Calculated properties

polar orthorhombic (Pca21) HfO2 with Sr on 3.12% of the cation sites and compensating vacancies on 1.56% of the O sites, (111) film at +1% biaxial strain, one quasi-random Hf31SrO63 cell, uniform polarization reversal with oxygen crossing the cation planes, through Pbcm by HSE06 on r2SCAN+rVV10 geometries (remark: not checked against measurements) -> polarisation switching barrier 190.6 meV per formula unit
the reaction (CH3)3CN* → CH3C(CH2)(CH3)N* + H* on Mo(111) by RPBE//rev-vdW-DF2 -> activation energy from the adsorbed reactant 0.81 eV